Task: estimate the a mean-field microkinetic model on rev-vdW-DF2 (worse than guessing on published processes) result for thermal ALD of ruthenium on Ru(0001) with Ru3(CO)12 as the precursor, followed by O3 and then H2 (doses: 10 Pa for 2 s then 100 Pa for 10 s then 100 Pa for 10 s, with 5 s purges) (remark: this model missed its lab check; the model has no sink for the precursor's carbon, so any that stays limits growth; unlimited, CVD-like growth from an endless supply of gas).
Answer: net Ru gain per ALD cycle at a substrate temperature of 100 °C 5.0 atoms/nm² and net Ru gain per ALD cycle at a substrate temperature of 200 °C 1200 atoms/nm²